Calculated properties

| Formula | Symmetry | System | measured | Theory | Remark | Work function [eV] |
|---|---|---|---|---|---|---|
| MoAlSb | I4mm, tetragonal | (100) slab, film thickness 6.9 Å | - | PBEsol | - | 4.38 |
| Zr6GeBi2 | P-62m, hexagonal | (10-10) slab, film thickness 13.2 Å | - | LDA | - | 4.05 |
| Cu3Sn | Pm-3m, cubic | (111) slab, film thickness 6.6 Å | - | LDA | doubtful | 4.79 |
| Heusler ScPd2Sn | Fm-3m, cubic | (110) slab, film thickness 11.5 Å | - | LDA | - | 4.23 |
| MgSc4C2S | P-6m2 | (11-20) surface, 8.4 Å film | - | SCAN+rVV10 | - | 3.27 |
| Pd3Se | Cmcm | (110) surface, 4.5 Å film | - | r²SCAN | - | 4.59 |
| TaRh2 | I41/amd, tetragonal | (101) slab, film thickness 7.6 Å | - | HISS | - | 4.26 |
| V | - | (0001) film, about 11 Å thick, with Nb for the outermost V | - | HSE06 | - | 3.20 |
| PtNi2 | C2/m, monoclinic | (100) slab, film thickness 7.7 Å | - | N12 | - | 4.48 |
| NiAgCu2 | I4/mmm | (100) surface, 7.5 Å film | - | r²SCAN | - | 4.53 |
| CoPt3Ni2 | C2/m, monoclinic | (100) slab, film thickness 12.9 Å | - | LDA | - | 5.43 |
| TiSbSe4 | - | V(Se)[0] (next to 2 Sb and 1 Ti) in a sheet, 36-atom supercell | - | PBEsol | - | 5.50 |
| CaMgCu | Pbcm, orthorhombic | (100) slab, film thickness 11.4 Å | - | HSEsol | - | 2.87 |
| hcp Co | P63/mmc | (0001) surface, 17.9 Å film | work function 5.2 eV (single crystal, (0001) face, angle-resolved photoemission) | r²SCAN | - | 4.98 |
| Y4ScAs5 | I4/m, tetragonal | (100) slab, film thickness 9.0 Å | - | PBEsol | - | 4.06 |
| Mg5Pt2 | C2/c | (001) surface, 7.5 Å film | - | r2SCAN+D3(BJ)+SOC | - | 3.92 |
| Pt4Si | P4/nmm, tetragonal | (100) slab, film thickness 3.9 Å | - | HSE06 | - | 5.23 |
| Ti2Mo6Al | C2/m, monoclinic | (110) slab, film thickness 8.3 Å | - | LDA | - | 4.34 |
| La3RhPt2In3 | P-62m, hexagonal | (10-10) slab, film thickness 19.9 Å | - | PBEsol | - | 3.07 |
| TaMo | Pmmm | (110) surface, 11.7 Å film | - | HSE06 | - | 3.99 |
| Ti4CP2N | P-3m1 | (11-20) surface, 6.3 Å film | - | PBEsol | - | 4.07 |
| TaCo4Al3 | I4/mmm, tetragonal | (100) slab, film thickness 10.2 Å | - | r²SCAN | - | 4.70 |
| Ca2LaCu4Ga2 | C2/m, monoclinic | (110) slab, film thickness 7.8 Å | - | PBEsol | - | 3.24 |
| Ca2Mg3La | P4/mmm, tetragonal | (101) slab, film thickness 11.1 Å | - | HSE12s | - | 3.05 |
| NbRh5 | - | (100) thin film, ≈8 Å thick, Nb → Ta substitution at the outermost Nb sites | - | LDA | - | 5.16 |
| MnNi3 | P63/mmc | (0001) surface, 8.1 Å film | - | r²SCAN | - | 4.53 |
| ScAu2Zn | Fm-3m, cubic | (110) slab, film thickness 4.6 Å | - | PBEsol | - | 4.21 |
| Mg6In2N | Fm-3m, cubic | (111) slab, film thickness 5.1 Å | - | PBEsol | - | 3.95 |
| Mg3PdAu | Cmcm, orthorhombic | (110) slab, film thickness 9.0 Å | - | PBEsol | - | 3.85 |
| CoNiGe | - | (10-10) film, about 11 Å thick (on the ordered crystal's own axes), with Ir for the outermost Co | - | HSE06 | doubtful | 4.84 |
| CaLa2P | R-3m, rhombohedral | (11-20) slab, film thickness 4.0 Å | - | r²SCAN | - | 2.44 |
| IrAl6Si2 | P-62m, hexagonal | (10-10) slab, film thickness 17.3 Å | - | r²SCAN | - | 3.78 |